the InP(001)/Pt2Si interface was studied in r2SCAN, where its interface energy equals 0.839 J/m2.

Within HSE06 with spin–orbit coupling, In0.8125Ga0.1875As/GaAs0.5Sb0.5 on GaAs0.5Sb0.5(001) is found to have a conduction band step from In0.8125Ga0.1875As to GaAs0.5Sb0.5 of 0.596 eV, a valence band step from GaAs0.5Sb0.5 to In0.8125Ga0.1875As of -0.268 eV, a calculated energy gap of In0.8125Ga0.1875As of 0.426 eV and a calculated energy gap of GaAs0.5Sb0.5 of 0.754 eV.

orthorhombic Y3GaO6(110) covered by cubic Au(100) was studied in r2SCAN+rVV10 with HSE06 band edges (remark: this method failed a lab check: a barrier's change between two metals on one substrate), where its Schottky barrier height for electrons equals 2.85 eV and its Schottky barrier height for holes equals 2.58 eV.

Within an estimate of the branch point (r2SCAN), ZnAs (space group Pbca) is found to have a branch-point energy relative to the valence band maximum of -0.12 eV.

cubic CaF2(110) covered by cubic TiN(100) was studied in r2SCAN+rVV10 with HSE06 band edges (remark: this method failed a lab check: a barrier's change between two metals on one substrate), where its Schottky barrier height for electrons equals 2.26 eV and its Schottky barrier height for holes equals 7.23 eV.

tetragonal HfO2(101) on rhombohedral Bi2Te2Se(0001) was studied in r2SCAN+rVV10, where its W_sep equals 0.397 J/m2, its minimum interfacial distance equals 2.96 Å and its potential step due to the interface dipole equals 0.215 eV.

Within r2SCAN+rVV10 with HSE06 band edges, a film of cubic ThNiSn(110) on tetragonal CuInSe2(110) is found to have a valence band step from CuInSe2 to ThNiSn of 0.600 eV and a conduction band step from CuInSe2 to ThNiSn of 0.0909 eV.

a film of cubic GeTe(100) on cubic SnF3(100) was studied in r2SCAN+rVV10 with HSE06 band edges, where its valence band step from SnF3 to GeTe equals 3.70 eV and its conduction band step from SnF3 to GeTe equals 0.0100 eV.

tetragonal CoPt(001) on monoclinic YTaO4(001) was studied in r2SCAN+rVV10, where its minimum interfacial distance equals 1.98 Å and its potential step due to the interface dipole equals 0.120 eV.

chalcopyrite MgSiAs2 (space group I-42d) was studied in r2SCAN, where its magnetization M equals 0.00 Bohr magnetons per atom.

cubic PbTe(110) on orthorhombic GdScO3(100), lattice match 2 was studied in r2SCAN+rVV10, where its W_sep equals 0.645 J/m2, its minimum interfacial distance equals 2.41 Å and its potential step due to the interface dipole equals 0.436 eV.

Within r2SCAN+rVV10 with HSE06 band edges, a film of rhombohedral Bi2Te2Se(0001) on cubic InP(111)A, lattice match 2 is found to have a valence band step from InP to Bi2Te2Se of -0.817 eV and a conduction band step from InP to Bi2Te2Se of -1.90 eV.

rhombohedral CuGaO2(01-12) covered by cubic Au(100) was studied in r2SCAN+rVV10 with HSE06 band edges (remark: this method failed a lab check: a barrier's change between two metals on one substrate), where its Schottky barrier height for electrons equals 1.14 eV and its Schottky barrier height for holes equals 1.30 eV.

R-3m HgIn(01-12) on Pm-3m Fe4N(100) was studied in r2SCAN+rVV10, where its W_sep equals 2.55 J/m2, its minimum interfacial distance equals 2.58 Å and its interfacial contact potential equals -0.116 eV.

cubic Ba2MgWO6(110) on cubic SnTe(110) was studied in r2SCAN+rVV10, where its W_sep equals 0.523 J/m2, its minimum interfacial distance equals 2.23 Å and its potential step due to the interface dipole equals -0.895 eV.

Within r2SCAN+rVV10, cubic Ta(110) on orthorhombic BaTiO3(010) (remark: this method failed a lab check: work of separation) is found to have a W_sep of 2.20 J/m2.

monolayer WSeS stacked on monolayer SnS2 was studied in r2SCAN+rVV10, where its interfacial binding energy (E_b) equals 14.9 meV/Å^2, its d_int equals 3.39 Å and its interface dipole barrier equals 0.00677 eV.

tetragonal MnPd(001) on orthorhombic SrRuO3(010) was studied in r2SCAN+rVV10, where its W_sep equals 4.04 J/m2, its minimum interfacial distance equals 1.85 Å and its interfacial contact potential equals -0.259 eV.

the K0.5Na0.5TaO3/LaScO3 heterojunction, strained to LaScO3 (001) was studied in a dielectric-dependent hybrid with spin–orbit coupling (remark: this method failed a lab check: barrier for electrons), where its conduction band step from K0.5Na0.5TaO3 to LaScO3 equals 2.41 eV.

Within r2SCAN+rVV10, cubic Na(111) on rhombohedral As(0001) is found to have a W_sep of 0.622 J/m2, a minimum interfacial distance of 3.03 Å and an interfacial contact potential of -1.81 eV.

rhombohedral BaTiO3(11-20) on orthorhombic InGaN2(100) [wurtzite (11-20)] was studied in r2SCAN+rVV10, where its W_sep equals 1.41 J/m2 and its minimum interfacial distance equals 1.89 Å.

Fm-3m Pt(100) on Pnnm RuSb2(010) was studied in r2SCAN+rVV10 (remark: this method failed a lab check: work of separation), where its W_sep equals 2.98 J/m2.

Within r2SCAN+rVV10, hexagonal BeO(11-20) on SiC(110) [F-43m] is found to have a W_sep of 1.39 J/m2, a minimum interfacial distance of 1.70 Å and a potential step due to the interface dipole of -1.41 eV.

InZr3N2 (space group P63/mmc, #194) was studied in r2SCAN, where its calculated bandgap energy equals 0.00 eV.